{"formula": "Mg_Ta substitutional defect in amorphous Ta₅₀Si₂₀N₃₀", "case": "mean over sites", "xc": "PBEsol on r2SCAN geometries", "remark": "not checked against measurements; a learned potential made the glass", "E_f of the substitutional defect relative to bulk Mg and bulk Ta [eV]": 0.90}
{"formula": "layer of adsorbed SiH on Ni/Si-terminated NiSi(010) (lattice parameters b < a < c)", "case": "1.16 nm² cell", "xc": "optB88-vdW//rev-vdW-DF2", "remark": "not checked against measurements", "integral formation energy per adsorbate at 0.9 nm⁻², SiH₄(g)/H₂(g) references [eV]": -0.73, "integral formation energy per adsorbate at 6.9 nm⁻², SiH₄(g)/H₂(g) references [eV]": -0.86, "integral formation energy per adsorbate at 13.9 nm⁻², SiH₄(g)/H₂(g) references [eV]": -0.35}
{"formula": "surface reaction MoO₂(NH₂)Br(ads) + H(ads) → MoO₂(NH₂)(ads) + HBr(ads) on Mo/N-terminated β-Mo₂N(001)", "xc": "harmonic transition-state theory on RPBE//rev-vdW-DF2", "remark": "the program warned about an electronic state; probably too high; no saddle, and the path may rise further", "log₁₀(k_1/s⁻¹), forward step, per site with θ = 1 for each adsorbed reactant, T = 200 °C": -9.8, "log₁₀(k_1/s⁻¹), forward step, per site with θ = 1 for each adsorbed reactant, T = 300 °C": -5.5, "log₁₀(k_1/s⁻¹), forward step, per site with θ = 1 for each adsorbed reactant, T = 400 °C": -2.5}
{"formula": "AlH₃ adspecies on the Al termination of Al₃Ta(110)", "xc": "r2SCAN+rVV10//rev-vdW-DF2", "remark": "the same calculation in rev-vdW-DF2 missed its lab check", "chemisorption or physisorption energy (negative if bound) [eV]": -2.44, "formation energy relative to Al(s) and H₂(g) [eV]": -0.89}
{"formula": "the aqueous cleavage of the Si-N bond of SiF-NH at a corner of the cage Si4(NH)6, whose other corners bear H (a cluster model of silicon nitride) by F⁻", "case": "3 further explicit waters, etchant at 1 mol/L, associative path", "xc": "PBE0-D3(BJ)/SMD//B3LYP-D4", "remark": "this method missed its lab check", "reactant-complex free energy at 25 °C, referenced to the free reactants [kJ mol⁻¹]": 24.7, "free energy of the Si–F bond-forming transition state TS1 relative to the isolated reactants at 25 °C [kJ mol⁻¹]": 58.8, "Gibbs energy change from the separated reactants to the first intermediate (adduct) at 25 °C [kJ mol⁻¹]": 25.4, "G_rel of the 2nd TS (H transfer, 25 °C, reference: reactants at infinite separation) [kJ mol⁻¹]": 39.3, "ΔG of the second intermediate vs. separated reactants (adduct, 25 °C) [kJ mol⁻¹]": 37.3, "relative Gibbs energy of the post-reaction complex (25 °C, separated reactants as zero) [kJ mol⁻¹]": -56.4}
{"formula": "Hf₀.₅Zr₀.₅O₂:Sc (Pca2₁, 18.8% cation-site substitution, 4.69% of O sites vacant for charge balance)", "case": "stress-free, one quasi-random Hf13Zr13Sc6O61 cell", "xc": "HSE", "remark": "not checked against measurements; the polar phase is strongly distorted; a more distorted form of the stress-free polar phase is lower; uncertain, as one strain is very soft", "Hill-averaged bulk modulus [GPa]": 175, "Hill average of the shear modulus, μ_H [GPa]": 74}
{"formula": "otherwise clean Si(001)-2×1", "case": "reaction SiHCl* → SiH* + Cl* (decomposition of an adsorbed fragment; the group's Cl moves to a surface Si atom that is two bonds from its site) bridging the two atoms of one dimer (Si and Si), 2.36 nm² cell", "xc": "transition-state theory on r2SCAN+rVV10", "remark": "this method missed its lab check on barriers", "log10 of the rate constant in s⁻¹ at 400 °C": 6.8, "log10 of the rate constant in s⁻¹ at 600 °C": 8.1, "log10 of the rate constant in s⁻¹ at 800 °C": 8.9, "log10 of the rate constant in s⁻¹ at 1000 °C": 9.4}
{"formula": "columbium", "sg": "Im3̄m", "case": "freestanding 0.67-nm-thick (111)-oriented thin film, 7 atomic layers", "xc": "RPBE on rescaled r2SCAN geometries", "remark": "this method missed its lab check on elements' work functions", "Φ [eV]": 3.44}